{"compound": "LiVTe2", "space_group": "P63/mmc", "method": "DFT (PBEsol)", "Debye temperature ΘD from the average sound velocity [K]": 284.2}